Calculated properties

## Mn₅O₈ in C2/m, gap: HSE06, wavelength: 589, thickness: 50
r²SCAN+U with independent particles and HSE06's gap, at 589 nm results
refractive index n at 589 nm (below the direct band gap): 2.69
double refraction at 589 nm (if that is longer than the direct-gap wavelength): 0.298

## ScHfRu2 in Fm-3m
r2SCAN results
crystal density: 10.71 g cm⁻³
E_hull (compound itself excluded from the hull): -9 meV/atom
density of states at the Fermi level: 0.42 per eV per atom

## Nb₂Te in P4/nmm
rev-vdW-DF2 results
crystal density: 8.08 g cm⁻³
E_hull (compound itself excluded from the hull): 8 meV/atom
density of states at the Fermi level: 0.86 per eV per atom

## BeCdGe₂P₄ in I4̄
TASK results
computed difference between the minimum direct gap and the fundamental gap with the TASK functional: 0.31 eV

## Mg₃HgSe₄ in P4̄3m
Boltzmann equation in r²SCAN+rVV10 results
κL,max/κL,min at 300 K (r2SCAN, BTE): 1.00
r2SCAN BTE phonon thermal conductivity κph in the direction of poorest heat conduction at 300 K: 3.09 W/(m·K)
mean relative phonon linewidth at 300 K (dispersion-corrected r2SCAN): 1.8 %
mean κ_lat at T = 300 K obtained by solving the phonon Boltzmann equation with r2SCAN force constants: 3.09 W/(m·K)

## Ba₂AlGe₂ (010) surface in Ibam
r2SCAN results
E_vac − EF: 2.53 eV

## K4CdP2 in R-3m, (0001) surface
r2SCAN results
γ_surf: 0.19 J/m²

## Ca₂AgTaO₆ (001) surface in P2₁/m
r2SCAN results
remark: may be polar
γ_surf: 1.04 J/m²

## SiPN₃ in Cc
G0W0@r²SCAN results
computed difference between the direct and fundamental G0W0 band gaps without excitonic effects: 0.08 eV

## Sc₂TaCo₃ in Cmmm
r²SCAN+rVV10, from the Fermi surface results
average plasma frequency: 3.66 eV

## Ag₆VF₁₂ (112̄0) surface in R3̄
r2SCAN results
E_vac − EF: 6.22 eV

## Sc₂InSe in P6₃/mmc
r2SCAN results
rigidity modulus: 43 GPa
Young's modulus E: 107 GPa